HSE06 ΔSCF on r2SCAN+rVV10 geometries gives a surface Zr atom (bonded to 6 O, and to O of the adsorbate; 1.4 Å below the adsorbate-free surface's top heavy atom) beside reacted SiMe3(OMe) (split into C3H9Si (on O) and CH3O (on Zr)) on bare monoclinic ZrO2(-111) (coverage 0.75 per nm²) (remark: its lab check passed, but had no case like this; its calibration, in a metal, may not carry over; other products may be lower; less sure for a transition metal in a compound) an E$_B$(Zr 3d5/2) (adsorbate-free surface E$_{vac}$ = 0, calibrated to one experimental line) of 186.78 eV.